Q: What does r²SCAN+rVV10 give for La2SbN in P4/nmm?
A: The net magnetic moment is 0.00 μB per atom.

Task: estimate the r²SCAN+rVV10 result for Mg3HgTe4 in I-42m.
Answer: calculated band gap 1.92 eV

Task: estimate the r2SCAN result for CuAlSiO4 in R3c.
Answer: bulk modulus 63 GPa

Q: What does HSE06 give for Pb2SeI2 in R-3m?
A: The drain-induced barrier lowering of the n-type transistor is 120 mV/V, the mobility of electrons along the channel is 102 cm²/(V s), the rate at which polar phonons scatter the channel's electrons is 117.0 per ps and the subthreshold swing of the n-type transistor is 78 mV per decade.

Task: estimate the vdW-DF3-opt2 result for La5N4Cl in C2/m.
Answer: volume 19.5 Å³ per atom

Q: What does r²SCAN+rVV10 give for CuHgSI in Pna21?
A: The net magnetic moment is 0.00 μB per atom.

Task: estimate the r²SCAN+U result for delafossite copper scandium oxide in R-3m.
Answer: formation energy -2.68 eV per atom

Task: estimate the PBEsol+DMFT at 600 K with no U on the anions, paramagnetic, at long wavelengths result for BiMg2FeO6 in R3.
Answer: long-wave refractive index by DMFT 2.476